Computed values

The reaction RuO4 → RuO3* + O* at a full inhibitor layer of ethanethiol (bound by EtSH → C2H5S* + ½ H2; 5.0 per nm²), less one molecule per cell, on bare (100) face of TiN (1.78 nm² surface unit cell, gas-phase pressure of 10 Pa) was studied in transition-state theory on r²SCAN+rVV10 (remark: not checked against measurements; its electronic state is in doubt; other bonds change too; the inhibitors move aside, over an unknown barrier; the product can fall back, so it assumes a further step that takes 1 s; with estimated vibrations), where its log10 of the net rate per site in s⁻¹, ignoring competing reactions (150 °C) equals -10.2, its log10 of the net rate per site in s⁻¹, ignoring competing reactions (250 °C) equals -8.1 and its log10 of the net rate per site in s⁻¹, ignoring competing reactions (350 °C) equals -6.6. A Zn atom (bonded to 4 O; 3.83 Å from the defect) at an O vacancy (charge 0; the missing O was bonded to 1 Ga and 3 Zn; nearest metals Zn at 1.5 Å, Ga at 1.6 Å, Zn at 2.2 Å, Zn at 2.6 Å and Zn at 2.8 Å) in amorphous multicomponent oxide with In, Ga and Zn cations in a mole ratio of 1:1:4 was studied in DFT-r2SCAN (remark: not checked against measurements; a learned potential made the glass; includes a lasting rearrangement of the glass; with the core hole its sign may differ), where its initial-state Zn 1s binding-energy shift (relative to its element's mean in the defect-free film) equals -0.03 eV and its initial-state Zn 1s binding-energy shift (relative to the same atom without the defect) equals -0.06 eV. initially bare monoclinic HfO2(-111), after replacing 6.9 O per nm² by 2 Br each (1.31 nm² cell) was studied in RPBE//r²SCAN+rVV10 (remark: a rebuilt layer, which a real surface needn't reach), where its shift of the vacuum level from the unmodified surface (against the potential deep in the slab) equals 1.99 eV. CH3I adsorbed on W(110) was studied in optB88-vdW//rev-vdW-DF2 (remark: the same calculation in rev-vdW-DF2 missed its lab check), where its adsorption energy (negative if bound) equals -1.20 eV and its formation energy (against CH4(g), HI(g) and H2(g)) equals -0.56 eV.